Computed values

According to HSE, a random alloy of Zn0.5Mg0.5SiAs2 (I-42d) has a calculated electronic band gap Eg with SOC included of 1.76 eV and a calculated band gap bowing parameter of -0.08 eV. According to HSE, a random alloy of TeS0.125O1.875 (P4_12_12) has a calculated electronic band gap Eg with SOC included of 3.37 eV.